Calculated properties

clean β-Si3N4(0001) surface, surface Si atom (bonded to 3 N, and to N of the adsorbate; 0.3 Å below the adsorbate-free surface's top heavy atom) beside intact adsorbed aniline, 0.67 nm⁻² coverage / r²SCAN on r²SCAN+rVV10 geometries (remark: the surface is metastable, as it has a lower form) / Q_Bader of Si (ground state) 3.04 e / QTAIM charge of Si in the presence of the core hole, including the hole's charge 2.95 e
clean (100) surface of silicon with p(2×2) ordering of buckled dimers, surface Si atom (bonded to 3 Si, and to As of the adsorbate; 0.5 Å below the adsorbate-free surface's top heavy atom) beside intact adsorbed AsH3, 0.85 nm⁻² coverage / r²SCAN on r²SCAN+rVV10 geometries (remark: at best metastable, as a reacted form is lower) / Q_Bader of Si (ground state) -0.02 e / QTAIM charge of Si in the presence of the core hole, including the hole's charge -0.90 e